Mg-Zn-Sn compound Mg2ZnSn2 (Ibam) by DFT-r2SCAN → wavelength of the reflectance dip 670 nm, reflectance R(λ_dip) 54 %
Zr-Nb-Ir compound Zr3Nb2Ir3 (P63/mcm) by DFT-r2SCAN → wavelength of the reflectance dip 390 nm, reflectance R(λ_dip) 50 %